| formula | space group | case | functional | theoretical lowest direct bandgap [eV] |
|---|---|---|---|---|
| HfSnS4 | P-3m1 | +1.6% uniaxial strain along [11-20], other dimensions held | r2SCAN | 2.069 |
| monoclinic WAs$_2$O$_7$ | P2$_1$/c | +1.6% biaxial strain in the (010) plane | HSE06@PBE | 4.218 |